r2SCAN run on Fe2Zn (Cmcm) (remark: metallic, and in good metals electrons carry most of the heat) finished: K/G = 2.46, longitudinal sound velocity = 5.34 km/s, shear wave velocity = 2.74 km/s, mean sound speed = 3.07 km/s, Debye temperature θD = 398 K, κL,min = 1.1 W m⁻¹ K⁻¹
r2SCAN run on tetragonal La₄Si₂O₇Se₃ (I4₁/amd) finished: per-atom electron population of the occupied La(5d) states = 1.4, DOS-weighted average of E − E_VBM over occupied La 5d states = -3.43 eV, per-atom electron population of the occupied La(4f) states = 0.2, DOS-weighted average of E − E_VBM over occupied La 4f states = -2.35 eV, per-atom electron population of the occupied Si(3p) states = 0.9, DOS-weighted average of E − E_VBM over occupied Si 3p states = -5.97 eV